Computed values

## SnSi2Ge3 (I-4m2), (100) surface, 6.1 Å film, hydrogen-capped
PBE results
ionization energy: 4.43 eV

## (110) CsCl-type KCl surface, 10.8 Å thick layer
PBE+D4 results
ionization energy: 5.57 eV
expt.: KCl (phase not stated): ionisation energy = 8.6 eV (valence band below vacuum level, electron absorption)

## ε-MoO3, 2D form, 3-layer stack
rVV10 results
ionization energy: 8.55 eV
expt.: MoO3 (Pnma): ionisation energy = 9.5 eV

## (110) PtHfS2Se2 surface (Imm2, #44), 10.6 Å thick layer
RPBE results
ionization energy: 5.60 eV